DFT results

r2SCAN+rVV10 predicts that TaCoCu (space group Imma) has a density of states within about 0.2 eV of the Fermi level of 1.150 states/eV per atom.

SevenNet-0+D3(BJ) (machine-learned potential) predicts that PbGeO4 (space group #31) has a shear modulus (Hill average) of 61.54 GPa and a Young's modulus (Hill average) of 162.7 GPa.